DFT results

When Ni₂Te₃O₈ (C2/c) is calculated with r²SCAN+U, the Λ_50 (r2SCAN+U phonon BTE, 300 K) is 36.5 nm and the four-phonon contribution to the total scattering rate of heat-carrying phonons at room temperature (BTE, r2SCAN+U) is 6.4 %.

We ran evGW0 on GaGeO₃ (P-31m) and found that its calculated energy gap is 4.99 eV.

When Ti₄GaC₃ MAX phase is calculated with r²SCAN, the heat of formation is -0.94 eV atom⁻¹.

When Gd₃AlO (P4/mbm) is calculated with r²SCAN, the shear elastic modulus is 38 GPa and the Young's modulus is 98 GPa.

When MgTi₃N₄ (R-3m) is calculated with r²SCAN, the width of the transparency window above the lowest plasmon is 0.00 eV, the bandwidth of hyperbolic dispersion is 0.40 eV, the C* is 15, the L* value is 50, the a* is 14 and the CIELAB yellow-blue coordinate b* is -5.

We ran HSE on Tl₃P₁₁ (Cm) (remark: relaxed again to a c axis 17% longer than its try's) and found that its highest zone-centre vibrational wavenumber from HSE06, excluding the LO shift is 494 1/cm and its position of the strongest Raman peak between 150 and 450 cm⁻¹ (HSE06) is 398 1/cm.

We ran r²SCAN on CaHf₃N₄ (R-3m) and found that its heat of formation is -1.89 eV atom⁻¹.

We ran HSE on ZnInON (Pca2₁) (carriers: electrons) (remark: or more) and found that its HSE06 minimum direct CB1–CB2 splitting near the CBM is 3 eV.

When Sr₂Ga₂I (P6₃/mmc) is calculated with rev-vdW-DF2, the density is 4.82 g/cm3, the formation energy ΔE_cp relative to the most competing phases is -51 meV per atom and the N(E_F) is 0.33 per eV per atom.

When Cu₂BeSiS₄ (I-42m) is calculated with r²SCAN, the incompressibility is 94 GPa.

We ran r²SCAN+D4 on HfGeTe₄ (Cmc2₁) and found that its density is 7.00 g/cm3 and its formation energy ΔE_cp relative to the most competing phases is -13 meV per atom. As measured, HfGeTe4 (Cmc21) has a density of 7.35 g/cm³ (orthorhombic, 113 K, X-ray density).

We ran r²SCAN+rVV10 on Cd₂SiS₄ (103) (I-4) (remark: may be polar) and found that its surface energy σ is 0.76 J/m².